According to PBEsol, orthorhombic ordered Ta$_{0.5}$Nb$_{0.5}$O$_2$ (space group Cmmm, No. 65) has a density of states within about 0.2 eV of the Fermi energy of 0.461 states/eV per atom.
According to r2SCAN, Ti2AgCu3 (space group P3m1) has a mean atomic volume of 14.4 A^3/atom.
According to MEAM (force field), δ-TiN (+0.75% isotropic strain within the (110) plane) (remark: without LO-TO splitting) has a highest Γ-point phonon frequency of 544 cm^-1.
According to r2SCAN, HfWO5 (space group Pmn21) (at 16 GPa) (remark: doubtful) has a reciprocal of the direction-averaged inverse hole effective mass of 1.403 m_0.